We ran PBEsol on HSE06 geometries on substitutional iron on the gallium site neighboring substitutional carbon on the oxygen site in β-Ga2O3 (charge +1, spin 2, on the Ga site with 6 O at a mean 2.00 Å and the O site with 3 Ga at a mean 1.87 Å, about Cs symmetry, nucleus: Ga with 6 O at 1.93 to 2.08 Å, 3.08 Å from the atom with the most spin, mean of 2 alike) (remark: may be spin-contaminated; the isotropic part lacks core polarization) and found that its ⁶⁹Ga isotropic hyperfine coupling is 9.83 MHz and its anisotropic part (A∥ − a_iso)/2 of the ⁶⁹Ga hyperfine interaction is 0.87 MHz.